Calculated properties

With r2SCAN+rVV10, we obtain for Bi₃Se₄ (space group R3̄m) (+1.6% uniaxial strain along [1-100], other dimensions held) (remark: doubtful) a strain energy per atom of 1.243 meV per atom.

With MACE-MPA-0 (machine-learned potential), we obtain for Zr₂Al₃C₄ (space group P6₃/mmc) (+2% uniaxial strain along [11-20]) a strain energy per atom of 4.854 meV per atom and a uniaxial normal stress (compression negative) of 6.283 GPa.

Calculations on MgZnO₂ (space group R3m) (-1.2% biaxial strain in the (0001) plane) with r2SCAN+D3(BJ)-ATM yield a strain energy per atom of 2.878 meV per atom and a half-trace of the in-plane stress tensor (compression negative) of -3.299 GPa.

With GGA-PBE, we obtain for CuPt-ordered InGaAs2 (space group R3m) (+4.5% biaxial strain in the (0001) plane, other dimensions held) a strain energy per atom of 38.93 meV per atom and a half-trace of the in-plane stress tensor (compression negative) of 4.605 GPa.

With r2SCAN+rVV10, we obtain for WVS₂Te₂ (space group P3m1) (+1.5% biaxial strain in the (0001) plane) (remark: doubtful: it includes the strain energy of another functional's geometry) a strain energy per atom of -3.813 meV per atom.

Calculations on SnGe₇Se₈ (space group Cm) (+2% uniaxial strain along [100], other dimensions held) with rev-vdW-DF2 yield a strain energy per atom of 0.912 meV per atom and a uniaxial normal stress (compression negative) of 0.670 GPa.

With rigid-ion Morse (force field), we obtain for ZrSi3O8 (space group P-4m2) (-3% biaxial strain in the (001) plane) a strain energy per atom of 10.83 meV per atom and a half-trace of the in-plane stress tensor (compression negative) of -2.904 GPa.

Calculations on AgAsO₂ (space group C2) (+1.5% uniaxial strain along [001], other dimensions held) with PET-OMat-S (machine-learned potential) yield a strain energy per atom of 0.812 meV per atom and a uniaxial normal stress (compression negative) of 0.947 GPa.

With optB88-vdW, we obtain for GeSiO₄ (space group I4̄) (-3% biaxial strain in the (001) plane) (remark: doubtful: it includes the strain energy of another functional's geometry) a strain energy per atom of 0.913 meV per atom.

Calculations on SnBi₄Te₇ (space group P3̄m1) (+1.5% biaxial strain in the (0001) plane) with GFN1-xTB (tight binding) yield a strain energy per atom of 2.185 meV per atom and a half-trace of the in-plane stress tensor (compression negative) of 0.774 GPa.

Calculations on a sheet of HfTiSe4 (+1.5% biaxial strain in its plane) with CHGNet 0.3.0 (machine-learned potential) yield a strain energy per atom of 1.631 meV per atom and an average in-plane stress (tensile positive) of 0.458 N/m.

With GFN1-xTB (tight binding), we obtain for HfTi3O8 (space group Cmmm) (+1% biaxial strain in the (001) plane) a strain energy per atom of 1.481 meV per atom and a half-trace of the in-plane stress tensor (compression negative) of 2.425 GPa.

Calculations on NbTi3O8 (space group P2/m) (+1.5% shear strain between [010] and [001]) with GGA-PBE yield a strain energy per atom of 0.771 meV per atom and a shear stress σs of 1.505 GPa.

Calculations on WMoSi₄ (space group P2) (+3% biaxial strain in the (001) plane, other dimensions held) with r²SCAN (remark: doubtful: it includes the strain energy of another functional's geometry) yield a strain energy per atom of 25.13 meV per atom.

Calculations on TiNbAlC (space group P-6m2) (+1% uniaxial strain along [0001]) with PET-MAD-S 1.6 (machine-learned potential) yield a strain energy per atom of 0.827 meV per atom and a uniaxial normal stress (compression negative) of 2.026 GPa.

With PET-MAD-S 1.6 (machine-learned potential), we obtain for a 2D slab of B₂PN (-0.8% uniaxial strain along a shortest lattice vector) a strain energy per atom of 1.381 meV per atom and a uniaxial membrane stress (negative in compression) of -1.418 N/m.

With DFT-LDA, we obtain for CaPbPt3O8 (space group R3m) (-1.5% uniaxial strain along [11-20]) a strain energy per atom of 1.472 meV per atom and a uniaxial normal stress (compression negative) of -2.196 GPa.

With PET-OMat-S (machine-learned potential), we obtain for Ge₅SiN₈ (space group I4̄) (+1% biaxial strain in the (001) plane) a strain energy per atom of 1.922 meV per atom and a half-trace of the in-plane stress tensor (compression negative) of 2.722 GPa.

Calculations on ZrSnS₂Se₂ (space group P3m1) (+1% uniaxial strain along [1-100]) with DFT-LDA yield a strain energy per atom of 0.856 meV per atom and a uniaxial normal stress (compression negative) of 1.203 GPa.

With GGA-PBE, we obtain for tetragonal BaNi₂As₂ (space group I4/mmm) (+2.25% biaxial strain in the (001) plane) (remark: doubtful: it includes the strain energy of another functional's geometry) a strain energy per atom of -3.005 meV per atom.

Calculations on Ta₂O₅ (ditantalum pentoxide) (space group Cmmm) (+4.5% biaxial strain in the (001) plane, other dimensions held) with PET-MAD-S 1.6 (machine-learned potential) yield a strain energy per atom of 85.32 meV per atom and a half-trace of the in-plane stress tensor (compression negative) of 20.04 GPa.

With PBE+D3(BJ), we obtain for copper monobromide-IV (+0.75% biaxial strain in the (001) plane) (remark: doubtful: the cell may not be fully relaxed) a strain energy per atom of -0.346 meV per atom and a half-trace of the in-plane stress tensor (compression negative) of 0.635 GPa.

Calculations on Sr2AlTaO6 (space group P4/mmm) (+1.5% biaxial strain in the (001) plane, other dimensions held) with GGA-PBE yield a strain energy per atom of 6.971 meV per atom and a half-trace of the in-plane stress tensor (compression negative) of 6.009 GPa.

With Stillinger-Weber (force field), we obtain for a 2D slab of W₂Te₃S (+1.5% biaxial strain in its plane) a strain energy per atom of 5.141 meV per atom and an average in-plane stress (tensile positive) of 1.537 N/m.